HSE gives TlSr$_3$NiO$_6$ in C2/c a computed least direct gap of 2.53 eV and a computed band gap with spin-orbit coupling of 2.36 eV.

r²SCAN predicts that ScNi$_5$ in P6/mmm has a site moments (Sc) of -0.12 μB.

HSE predicts that HgVCl$_3$ in P$\bar{1}$ has a computed band gap of 0.00 eV.

r2SCAN with spin–orbit coupling predicts that TlSrAlF$_6$ in Imma has a r2SCAN gap with the coupling of 5.40 eV.

r2SCAN+rVV10 gives K$_3$CmAs$_2$S$_8$ in C2/c an electrons per atom (filled shells, K 3p) of 6.0, a band centre from the valence band top (filled shells, K 3p) of -12.87 eV, an electrons per atom (filled shells, Cm 6d) of 1.8, an electrons per atom (filled shells, Cm 5f) of 7.1, a band centre from the valence band top (filled shells, Cm 5f) of -2.33 eV and an electrons per atom (filled shells, As 4s) of 1.4.

r²SCAN gives La2ScRh4Ga3 in P-4m2 an absorption of a small sphere in water (400 to 700 nm) of 14 μm²/μm³ and an absorption of a small sphere in water (700 to 1350 nm) of 5.3 μm²/μm³.

r2SCAN+U shifted to the HSE06 gap predicts that CaU(PO$_4$)$_2$ in Pnma has an onset of direct absorption at 1 per μm of 3.41 eV, a computed onset above band gap of 0.16 eV, an onset of direct absorption at 10 per μm of 6.28 eV, a direct absorption at 589 nm of 0.00 per μm and an efficiency of an ideal solar cell 0.5 μm thick by direct absorption of 1.1 %.

r²SCAN gives Ti$_2$VAu in Ama2 a computed band gap of 0.00 eV.

r²SCAN gives Sr3B2S6 in C2/m an electron density of states mass of 1.7 m_e, an effective density of conduction states at 300 K of 5.6e+19 per cm³, a distance to the next conduction band of 0.22 eV, a hole mass of 0.67 m_e, a hole density of states mass of 1.3 m_e and an effective density of valence states at 300 K of 3.5e+19 per cm³.

r2SCAN+U gives CaVO$_3$ in P$\bar{1}$ a computed least direct gap of 1.37 eV.

r²SCAN predicts that ZnGaAl$_{14}$ in Amm2 has a colour CIELAB (L*) of 97, a colour CIELAB (a*) of 0.00, a colour CIELAB (b*) of 0.00 and a colour CIELAB (C*) of 0.00.

r²SCAN gives Nb3Mo2Fe in Cmmm an energy of formation of -0.04 eV/atom.